Computed values

According to PET-OMat-S (machine-learned potential), Pt4SiP (R-3m, #166) (remark: without LO-TO splitting) has an ω_max(Γ) of 336 cm^-1.
At the optB86b-vdW level, Sc9Hf2Zr (Immm, #71) shows a D(E) averaged from about 0.4 eV below to about 0.4 eV above E_F of 1.591 states/eV per atom.
According to PBEsol, ordered Rb0.5K1.5ZnAsH (Pm, #6) (-3.6% [001] uniaxial strain) has an atomic volume of 25.2 Å³/atom.
According to LDA, MnFe2Co3 (P4/mmm) (+2.4% biaxial strain in the (110) plane, other dimensions held) has a net spin moment of 2.34 Bohr magnetons per atom.
At the r2SCAN level, ordered Mg0.25Zn0.75Se0.25Te0.75 (Pmm2, #25) shows an atomic volume of 28.1 Å³/atom.
At the PBEsol level, ordered Hg0.25Zn0.75S0.5Se0.5 (Pm, #6) shows an electron effective mass of 0.09 m₀.
According to PBEsol, Cd4BeSeTe4 (I-4m2, #119) has a hole effective mass m_h* harmonically averaged over directions of 0.181 m₀, an isotropic shear modulus μ (Hill approximation) of 16.73 GPa, a VRH Young's modulus of 44.81 GPa, an elastic constant C11 of 71.77 GPa and an elastic constant C12 of 26.07 GPa.
At the optPBE-vdW level, Sr2AlNbO6 (I4/m, #87) (remark: doubtful) shows an atomic volume of 12.1 Å³/atom.
According to MACE-MPA-0 (machine-learned potential), CsInSe2 (I-4m2, #119) has a softest optical mode frequency at q = 0 (negative if unstable) of 47.16 cm^-1.
According to PBEsol, MoTaC2 (P63/mmc, #194) has an elastic constant C33 of 806.6 GPa, an elastic constant C44 of 218.0 GPa, a polycrystalline Poisson's ratio ν (Hill average) of 0.242, a polycrystalline P-wave velocity of 7.350 km/s, a polycrystalline transverse sound velocity of 4.287 km/s and a Debye characteristic temperature from elastic data of 640.9 K.
At the PET-MAD-S 1.6 (machine-learned potential) level, Nb2Pt (I4/mcm, #140) (+1.6% equibiaxial strain in (001), other strain components zero) shows a softest optical mode frequency at q = 0 (negative if unstable) of 83.59 cm^-1.
According to PBE0, RbCsI2O6 (Pm) has a calculated electronic band gap of 5.07 eV.
At the r2SCAN level, Hg2ZnSe3 (Imm2, #44) (remark: doubtful: differences from other cells or methods may come from unequal k-meshes, smearings or other settings) shows a highest zone-center phonon frequency of the computed cell of 207.2 cm^-1.
At the MS-B86bl level, Cs4TlCl5 (I4, #79) shows a calculated minimum direct band gap of 4.704 eV.
According to r2SCAN, CaMg2Y3Te3Se3 (Cm, #8) has an average bond length from Ca to its 6 closest atoms of 3.024 Å and an average bond length from Mg to its 6 closest atoms of 2.876 Å.
At the HSE12s level, Sc2PdAl3 (R-3m, #166) shows a calculated electronic band gap of 0.00 eV.
At the optB86b-vdW level, MoNi3 (P63/mmc, #194) shows a D(E) averaged from about 0.2 eV below to about 0.2 eV above E_F of 1.059 states/eV per atom.
According to PBEsol, ordered Na0.5Li1.5SrTe2 (Cm, #8) has a low-frequency dielectric constant of 10.0.
According to DD-RSH-CAM, CsHF (C2/m, #12) (under 3 GPa pressure) has a calculated minimum direct band gap of 10.57 eV.
According to PBEsol, PdAuIn2 (P-3m1, #164) has a ρ_0λ averaged over transport directions of 9.773 10⁻¹⁶ Ω m², a resistivity–mean free path product in the basal plane of 8.065 10⁻¹⁶ Ω m², a c-axis resistivity scaling figure of merit (ρ_0λ) of 16.95 10⁻¹⁶ Ω m² and a polycrystalline Poisson's ratio ν (Hill average) of 0.427.
At the HSE06+BSE level, ScTlSnBr6 (P312, #149) shows a binding energy of the lowest Q = 0 exciton of 0.900 eV, a lowest dipole-allowed exciton energy of 2.708 eV and an index of refraction at 589 nm (excitons included) of 2.459.
At the PBEsol level, Na2LiAg3C6 (R32) (+0.75% uniaxial strain along [11-20]) shows a strain energy of 0.039 meV atom⁻¹ and a uniaxial stress (tension positive) of 0.087 GPa.
At the HSE06 level, SrAl2Te4 (I422, #97) shows a heat of formation of -0.99 eV atom⁻¹.
At the HISS level, AlB2 (P6/mmm, #191) shows a softest optical mode frequency at q = 0 (negative if unstable) of 314.7 cm^-1.
According to RS-DDH, wurtzite AlAs (P63mc, #186) has a calculated minimum direct band gap of 2.433 eV. In the lab, AlAs (zincblende, F-43m) shows a smallest direct gap of 3.02 eV (300 K).
At the PBEsol level, Ti3RuPd4 (P4/mmm, #123) shows a D(E) averaged from about 0.2 eV below to about 0.2 eV above E_F of 0.560 states/eV per atom.
According to PBEsol, MgCd2Zn4O7 (Cm, #8) (ε_biax = -0.5% in the (001) plane) (remark: without LO-TO splitting) has an ω_max(Γ) of 527 cm^-1.
According to RPA@r²SCAN, NaAlNH (P63mc, #186) has a heat of formation of -0.83 eV atom⁻¹.
According to PBEsol+D3(BJ)-ATM, ScInS2 (P63/mmc, #194) (ε_biax = -1.5% in the (0001) plane) has an atomic volume of 20.1 Å³/atom.
At the PBEsol level, ordered Mg0.25Cd0.75S0.5Te0.5 (Cm, #8) (remark: doubtful) shows a low-frequency dielectric constant of 10.3.
According to r²SCAN+SOC, ordered Mo1.5W1.5Pt (C2, #5) has a D(E) averaged from about 0.4 eV below to about 0.4 eV above E_F of 0.749 states/eV per atom.
According to AM05, Li2MoOF5 (Cm, #8) has a net spin moment of 0.11 Bohr magnetons per atom.